At the DFT-PBEsol level, V_Rb[0] in rock-salt rubidium bromide (32-atom supercell) shows an average nearest-neighbor outward relaxation at the defect site of 0.122 Å and a largest host-atom relaxation distance of 0.122 Å.
At the DFT (r2SCAN) level, V_Ge[0] (next to 4 Se) in Ge4SSe7 (No. 5) (36-atom supercell) shows an average nearest-neighbor outward relaxation at the defect site of -0.607 Å and a largest host-atom relaxation distance of 1.009 Å.
According to DFT-PBEsol, V_Ga[0] in CuAu-ordered GaAlN2 (32-atom supercell) has an average nearest-neighbor outward relaxation at the defect site of 0.171 Å and a largest host-atom relaxation distance of 0.171 Å.
According to DFT-PBEsol, V_Si[0] (site 4 of 4) in Ti2SiGe (No. 6) (32-atom supercell) has an average nearest-neighbor outward relaxation at the defect site of -0.029 Å and a largest host-atom relaxation distance of 0.141 Å.
According to DFT-PBE, V_Sn[0] in KSn2Br5 (No. 140) (32-atom supercell) has an average nearest-neighbor outward relaxation at the defect site of 0.091 Å and a largest host-atom relaxation distance of 1.125 Å.
At the rev-vdW-DF2 level, Mo_Se[0] (site 2 of 3) in NbMoSe3Te (No. 156) (+0.8% biaxial strain in the (0001) plane of the ordered structure, 24-atom supercell) shows an average nearest-neighbor outward relaxation at the defect site of -0.175 Å and a largest host-atom relaxation distance of 0.179 Å.
At the DFT-PBEsol level, V_Sn[0] in SnGe7 (No. 156) (32-atom supercell) shows an average nearest-neighbor outward relaxation at the defect site of -0.545 Å and a largest host-atom relaxation distance of 0.638 Å.
At the r2SCAN+rVV10 level, V_Te[0] (site 4 of 4) in WMo3Te8 (No. 44) (24-atom supercell) shows an average nearest-neighbor outward relaxation at the defect site of -0.101 Å and a largest host-atom relaxation distance of 0.125 Å.
According to DFT-PBE, V_Si[0] in GeSi2O6 (No. 5) (36-atom supercell) has an average nearest-neighbor outward relaxation at the defect site of -0.047 Å and a largest host-atom relaxation distance of 0.500 Å.
At the DFT-PBEsol level, Al_As[0] in Al2AsSb (No. 156) (36-atom supercell) shows an average nearest-neighbor outward relaxation at the defect site of 0.039 Å and a largest host-atom relaxation distance of 0.086 Å.
At the DFT (r2SCAN) level, Se_Te[0] (site 1 of 3) in Ge2SeTe (No. 8) (36-atom supercell) shows an average nearest-neighbor outward relaxation at the defect site of -0.052 Å and a largest host-atom relaxation distance of 0.124 Å.
According to DFT (r2SCAN), V_O[0] (site 3 of 4) in LuScSi2O7 (No. 5) (33-atom supercell) has an average nearest-neighbor outward relaxation at the defect site of -0.294 Å and a largest host-atom relaxation distance of 0.307 Å.
According to PBE+D3(BJ), V_Pb[0] (next to 3 Br and 3 I) in Pb2BrI3 (No. 156) (24-atom supercell) has an average nearest-neighbor outward relaxation at the defect site of -0.011 Å and a largest host-atom relaxation distance of 0.225 Å.
According to DFT (r2SCAN), V_Se[0] in shandite-type Rh3Pb2Se2 (28-atom supercell) has an average nearest-neighbor outward relaxation at the defect site of -0.061 Å and a largest host-atom relaxation distance of 0.193 Å.
At the DFT-PBEsol level, Ga_In[0] in InGaN2 (No. 156) (36-atom supercell) shows an average nearest-neighbor outward relaxation at the defect site of -0.155 Å and a largest host-atom relaxation distance of 0.165 Å.
At the DFT (r2SCAN) level, Sn_Si[0] (site 7 of 11) in SnSi11 (No. 8) (36-atom supercell) shows an average nearest-neighbor outward relaxation at the defect site of 0.160 Å and a largest host-atom relaxation distance of 0.200 Å.
At the PBE+D3(BJ) level, V_Ti[0] in HfTiSe4 (No. 164) (24-atom supercell) shows an average nearest-neighbor outward relaxation at the defect site of -0.018 Å and a largest host-atom relaxation distance of 0.087 Å.
According to PBE+D3(BJ), a neutral Se vacancy (site 4 of 10) in Hf2Ta2TiSe10 (P3m1) (45-atom cell) has an average nearest-neighbor outward relaxation at the defect site of 0.170 Å and a largest host-atom relaxation distance of 0.179 Å.
According to DFT-PBE, V_Ti[0] in TiSiC2 (No. 160) (28-atom supercell) has an average nearest-neighbor outward relaxation at the defect site of 0.071 Å and a largest host-atom relaxation distance of 0.209 Å.
At the r2SCAN+D3(BJ) level, V_Sn[0] in SnPt2Se6 (No. 164) (36-atom supercell) shows an average nearest-neighbor outward relaxation at the defect site of -0.049 Å and a largest host-atom relaxation distance of 0.258 Å.
According to DFT-PBE, V_Sb[0] in zinc-blende gallium antimonide (No. 216) (32-atom supercell) has an average nearest-neighbor outward relaxation at the defect site of -0.149 Å and a largest host-atom relaxation distance of 0.661 Å.
At the DFT (LDA) level, V_N[0] (next to 4 Ta and 2 W) in Ta2W2CN3 (No. 35) (32-atom supercell) shows an average nearest-neighbor outward relaxation at the defect site of -0.001 Å and a largest host-atom relaxation distance of 0.051 Å.
At the DFT (r2SCAN) level, V_Se[0] (site 1 of 2) in Zn2SSe (No. 160) (32-atom supercell) shows an average nearest-neighbor outward relaxation at the defect site of -0.147 Å and a largest host-atom relaxation distance of 0.727 Å.
According to DFT-PBEsol, V_In[0] in InAlSb2 (No. 156) (36-atom supercell) has an average nearest-neighbor outward relaxation at the defect site of -0.469 Å and a largest host-atom relaxation distance of 0.519 Å.
At the DFT-PBE level, V_Si[0] (site 1 of 4) in SnSi4C5 (No. 156) (30-atom supercell) shows an average nearest-neighbor outward relaxation at the defect site of 0.348 Å and a largest host-atom relaxation distance of 0.403 Å.
At the DFT-PBE level, Al_Ga[0] in AlGa3As4 (No. 221) (32-atom supercell) shows an average nearest-neighbor outward relaxation at the defect site of -0.055 Å and a largest host-atom relaxation distance of 0.058 Å.
According to DFT-PBEsol, In_Sc[0] (site 2 of 2) in Sc3In2N5 (No. 71) (30-atom supercell) has an average nearest-neighbor outward relaxation at the defect site of 0.062 Å and a largest host-atom relaxation distance of 0.080 Å.
At the r2SCAN+D3(BJ) level, V_S[0] (site 2 of 6) in WMo3S6Se2 (No. 8) (24-atom supercell) shows an average nearest-neighbor outward relaxation at the defect site of -0.033 Å and a largest host-atom relaxation distance of 0.059 Å.
According to DFT (r2SCAN), V_In[0] in CuPt-ordered GaInAs2 (No. 160) (28-atom supercell) has an average nearest-neighbor outward relaxation at the defect site of -0.353 Å and a largest host-atom relaxation distance of 0.434 Å.
At the DFT-PBEsol level, V_Al[0] (site 2 of 6) in GaAl6PAs6 (No. 1) (28-atom supercell) shows an average nearest-neighbor outward relaxation at the defect site of -0.210 Å and a largest host-atom relaxation distance of 0.335 Å.
According to DFT-PBE, Li_Zr[0] in Li2ZrRh4Bi (No. 166) (32-atom supercell) has an average nearest-neighbor outward relaxation at the defect site of -0.020 Å and a largest host-atom relaxation distance of 0.052 Å.
At the DFT-PBEsol level, V_Ti[0] in Pb3ZrTi2O9 (No. 35) (30-atom supercell) shows an average nearest-neighbor outward relaxation at the defect site of 0.301 Å and a largest host-atom relaxation distance of 1.154 Å.